Computed values

Pnma NiGe(101) on P-3m1 SrZn2P2(0001) | r²SCAN+rVV10 with HSE06 band edges (remark: this method failed a lab check: a barrier's change between two metals on one substrate) | Schottky barrier Φ_n: 0.54 eV | Schottky barrier Φ_p: 0.90 eV
cubic ZrRu(100)/B1 MgO(100) | r²SCAN+rVV10 with HSE06 band edges (remark: this method failed a lab check: a barrier's change between two metals on one substrate) | Schottky barrier Φ_n: 3.12 eV | Schottky barrier Φ_p: 3.58 eV
Pm-3m NbRh3(110) on Pnma YScO3(100) | r²SCAN+rVV10 with HSE06 band edges (remark: this method failed a lab check: a barrier's change between two metals on one substrate) | Schottky barrier Φ_n: 2.47 eV | Schottky barrier Φ_p: 3.83 eV
orthorhombic TiSi(001)/orthorhombic BaCO3(001) | r²SCAN+rVV10 with HSE06 band edges (remark: this method failed a lab check: a barrier's change between two metals on one substrate) | Schottky barrier Φ_n: 1.54 eV | Schottky barrier Φ_p: 4.72 eV
Ga(010)/TiO2-ended SrTiO3(001) interface | r²SCAN+rVV10 with HSE06 band edges | Schottky barrier Φ_n: 0.19 eV
Pnnm NiSb2(010) on Pna21 MgGeN2(010) | r²SCAN+rVV10 with HSE06 band edges (remark: this method failed a lab check: a barrier's change between two metals on one substrate) | Schottky barrier Φ_n: 1.86 eV | Schottky barrier Φ_p: 2.31 eV
Ni3Si on Si(001), with segregated Ga | r²SCAN with HSE06 band edges (remark: this method failed its lab check) | Schottky barrier Φ_n: 0.60 eV | Schottky barrier Φ_p: 0.52 eV
Zr in place of Ti at the interface of TiSi(111) on Si(001), 1.12×10¹⁴ per cm² | HSE06 (remark: an idealized interface; the same calculation in r2SCAN failed its lab check) | n-type SBH: 0.51 eV | hole Schottky barrier height: 0.64 eV
Pm-3m NbIr3(100) on I41/amd NbBO4(110) | r²SCAN+rVV10 with HSE06 band edges (remark: this method failed a lab check: a barrier's change between two metals on one substrate) | Schottky barrier Φ_n: 0.54 eV | Schottky barrier Φ_p: 3.76 eV
ScAu on GaSb(001) | r²SCAN with HSE06 band edges (remark: this method failed its lab check) | Schottky barrier Φ_n: 0.39 eV | Schottky barrier Φ_p: 0.14 eV
LuSi on Si(001), with segregated Te | r²SCAN with HSE06 band edges (remark: this method failed its lab check) | Schottky barrier Φ_n: 0.29 eV | Schottky barrier Φ_p: 0.83 eV
PdSn4 on AlGaN2(000-1) | r²SCAN with HSE06 band edges (remark: this method failed its lab check) | Schottky barrier Φ_n: 1.71 eV | Schottky barrier Φ_p: 2.47 eV